Simulation summary

r2SCAN+rVV10 run on monolayer MoS2, after adsorbing 5.7 F per nm², 1.40 nm² cell (remark: a rebuilt layer, which a real surface needn't reach; from a provisional projection; its electronic state is in doubt) finished: average ICOHP of the intact S–Mo back bonds before surface modification (lifted surface S bonded to 1 added F) = -3.46 eV, avg. intact S-Mo back-bond ICOHP (after modification, lifted surface S bonded to 1 added F) = -2.01 eV
r2SCAN+rVV10 run on Mo(110) slab, initially bare, with H surface coverage of 28.6 atoms per square nanometre, 0.84 nm² cell (remark: a rebuilt layer, which a real surface needn't reach; from a provisional projection) finished: average back-bond ICOHP to Mo before surface modification (bonds that stay intact, surface Mo that receives 4 added H) = -2.27 eV, ICOHP_avg,after of retained Mo–Mo back bonds for surface Mo coordinated by 4 added H = -1.84 eV